Computed values

r2SCAN meta-GGA predicts that Ca₂AlRhO₅ [Cmc2₁, No. 36] has a density of states effective mass for electrons of 3.9 mₑ, a 300 K effective density of conduction-band states NC of 1.9e+20 per cm³, an E_CB2 − E_CB1 of 0.27 eV, a valence-band hole effective mass of 3.5 mₑ, a mdh* of 3.4 mₑ and an effective DOS Nv (T = 300 K) of 1.6e+20 per cm³.
r2SCAN meta-GGA gives Hf₃Ni₂Pd₂As₄ [Pm, No. 6] a total DOS at the Fermi energy calculated with SOC of 0.10 per eV per atom.
r²SCAN+rVV10 gives La₂YZrAs₄ [P2/m, No. 10] a ρλ product along the least favorable axis of 28.3 ×10⁻¹⁶ Ω m².
r2SCAN meta-GGA predicts that Sr₂Pt₃Au₄ [Fmmm, No. 69] has a total DOS at the Fermi energy calculated with SOC of 0.30 per eV per atom.
r2SCAN meta-GGA gives Ti₅NbPt₂ [P4̄m2, No. 115] a ρλ product along the least favorable axis of 18.7 ×10⁻¹⁶ Ω m².
r²SCAN+U+rVV10 gives FeMoCl6 [P-31c] a maximum spin moment within an atomic sphere of 4.04 Bohr magnetons.
r²SCAN shifted to the HSE06 gap predicts that Rb₂CrO₄ [Pnma, No. 62] has a refractive index n along [100] at λ = 589 nm of 1.87, a n (E ∥ b, λ = 589 nm) of 1.86 and a real part of the refractive index for E ∥ c at 589 nm of 1.85. Experimentally, it has a refractive index of 1.71 (orthorhombic, at 589 nm).
r2SCAN meta-GGA predicts that Ag₅AuZn₆ [Cmmm, No. 65] has an absorption cross section per particle volume (C_abs/V) for a small sphere immersed in water, 400 to 700 nm of 22 μm²/μm³ and an absorption cross section per particle volume (C_abs/V) for a small sphere immersed in water, 700 to 1350 nm of 0.61 μm²/μm³.
r²SCAN+rVV10 predicts that Sr₂LaInO [P4/mmm, No. 123] has an ε2 at 0.5 eV excluding the intraband (Drude) term of 23, an ε2 at 0.75 eV excluding the intraband (Drude) term of 17, an ε2 at 1 eV excluding the intraband (Drude) term of 17, an ε2 at 1.25 eV excluding the intraband (Drude) term of 18, an ε2 at 1.5 eV excluding the intraband (Drude) term of 21 and an ε2 at 2 eV excluding the intraband (Drude) term of 15.
r2SCAN meta-GGA predicts that IrInGa2 [Cmcm] has a distance between the nearest iridium and gallium atoms of 2.61 Å and a distance between the nearest iridium and indium atoms of 2.65 Å.
r²SCAN+rVV10 predicts that C₆H₈ClCuN₂ [C2/c, No. 15] has an incompressibility of 18 GPa.
r²SCAN+rVV10 predicts that monoclinic TiBr₄ has a me* of 13.00 mₑ.
r2SCAN meta-GGA gives SrRuCuGe2 [I-4m2] a G-modulus of 36.4 GPa, a Young's modulus of 93.2 GPa, a Poisson's ratio of 0.28, a calculated density of 6.94 g/cc, a bulk modulus of elasticity of 67.9 GPa and an AU of 2.1.
r²SCAN+rVV10 gives KTl₂TaSe₄ [I4̄2m, No. 121] a density of states effective mass for electrons of 2.6 mₑ, a 300 K effective density of conduction-band states NC of 1.1e+20 per cm³, an E_CB2 − E_CB1 of 0.01 eV, a valence-band hole effective mass of 0.63 mₑ, a mdh* of 1.4 mₑ and an effective DOS Nv (T = 300 K) of 4.2e+19 per cm³.
r2SCAN meta-GGA predicts that La₂ON [R3̄m, No. 166] (remark: metallic, and in good metals electrons carry most of the heat) has a B/G of 1.96, a longitudinal sound velocity vL of 5.56 km/s, a transverse wave speed cT of 3.07 km/s, an average elastic wave velocity vm of 3.42 km/s, a θD of 390 K and an amorphous limit of the lattice thermal conductivity of 0.95 W/m·K.
r2SCAN meta-GGA predicts that Zr₆CrRu₅ [Immm, No. 71] has a distance between the nearest zirconium and ruthenium atoms of 2.82 Å and a distance between the nearest zirconium and chromium atoms of 2.84 Å.
r2SCAN meta-GGA predicts that Ti₃Pd₄Sb₄ [I4̄2m, No. 121] has an ab-plane hole mass of 0.66 mₑ and an effective hole mass along the crystallographic c axis of 5.7 mₑ.
r2SCAN meta-GGA gives Pd₅S₂ [C2/c, No. 15] an elastic constant C11 of 184 GPa, an elastic constant C12 of 115 GPa, an elastic constant C13 of 114 GPa, an elastic constant C22 of 156 GPa, an elastic constant C23 of 122 GPa and an elastic constant C33 of 183 GPa.
r²SCAN+rVV10 gives CsMgPS₄ [P2₁/m, No. 11] a density of states effective mass for electrons of 0.76 mₑ, a 300 K effective density of conduction-band states NC of 1.6e+19 per cm³, an E_CB2 − E_CB1 of 0.52 eV, a valence-band hole effective mass of 1.7 mₑ, a mdh* of 4.9 mₑ and an effective DOS Nv (T = 300 K) of 2.8e+20 per cm³.
r2SCAN meta-GGA gives Ba₂Zn₃Si [Fmmm, No. 69] a width of the photon-energy range with hyperbolic dispersion of 0.00 eV and an interband ε2 averaged over 800–2500 nm of 36.
r2SCAN meta-GGA gives Y₄GaCTe [Cmcm, No. 63] an average Bader volume per Y atom of 17.7 Å^3, an average Bader volume per Ga atom of 43.0 Å^3, an average Bader volume per C atom of 18.0 Å^3 and an average Bader volume per Te atom of 43.2 Å^3.
r2SCAN meta-GGA predicts that YScNi2Si4 [Amm2] has an elastic constant C11 of 234 GPa, an elastic constant C12 of 70.4 GPa, an elastic constant C13 of 124 GPa, an elastic constant C22 of 194 GPa, an elastic constant C23 of 101 GPa and an elastic constant C33 of 211 GPa.
r²SCAN+rVV10 gives YIn2GeTe4 [P2/m] a 4d orbital population per Y atom (occupied states) of 1.9, a 5s orbital population per In atom (occupied states) of 1.7, an indium 5s band centre (filled states only, Fermi level at zero) of -3.86 eV, a 5p orbital population per In atom (occupied states) of 1.4, a 4s orbital population per Ge atom (occupied states) of 1.9 and a germanium 4s band centre (filled states only, Fermi level at zero) of -7.30 eV.
r²SCAN+rVV10 predicts that C8H8Cl2Pt [P21/c] has a volume per atom of 10.9 Å³ per atom.
r2SCAN meta-GGA predicts that ordered Hf₀.₅Zr₂.₅Al [Pbam, No. 55] has a plasma energy ħω_p of 3.41 eV, a Fermi-surface rms average of vF of 3.66 ×10⁵ m/s, a resistivity–mean free path product (ρλ) of 16.0 ×10⁻¹⁶ Ω m², a min. plasma freq. of 3.40 eV, a maximum plasma energy ħω_p of 3.43 eV and a best-axis ρλ of 15.8 ×10⁻¹⁶ Ω m².
r2SCAN meta-GGA predicts that TiPtZn2 [F-43m] has a real part of the relative permittivity at 633 nm of -1.3 and an ε″(633 nm) of 22.
r2SCAN meta-GGA gives BaNiGe₃ [Cmcm, No. 63] an average Bader volume per Ba atom of 24.1 Å^3, an average Bader volume per Ni atom of 15.7 Å^3 and an average Bader volume per Ge atom of 20.9 Å^3.
r2SCAN meta-GGA gives AgCu₂MnS₄ [I4̄2m, No. 121] a silver site moment of -0.10 Bohr magnetons, a copper site moment of -0.28 Bohr magnetons, a manganese site moment of 3.14 Bohr magnetons and a sulfur site moment of -0.16 Bohr magnetons.
r2SCAN meta-GGA predicts that Ca₂CrNi₃P₄ [P4̄m2, No. 115] has a mean local plus induced spin moment per Cr atom of 2.64 Bohr magnetons.
r2SCAN meta-GGA predicts that La₆AuZn₅ [Immm, No. 71] has a 3d orbital population per Zn atom (occupied states) of 9.9 and a zinc 3d band centre (filled states only, Fermi level at zero) of -7.19 eV.
r2SCAN meta-GGA gives Mo₃Cr₃Si₂ [R32, No. 155] a heat of formation of -0.20 eV atom⁻¹.
r²SCAN shifted to the HSE06 gap gives RbSrInO₃ [Cmcm, No. 63] a refractive index n along [100] at λ = 589 nm of 1.82, a n (E ∥ b, λ = 589 nm) of 1.84 and a real part of the refractive index for E ∥ c at 589 nm of 1.83.